| formula | space group | functional | formation energy per atom [eV per atom] |
|---|---|---|---|
| MnHg2O3 | No. 59 | PBE+U | -1.02 |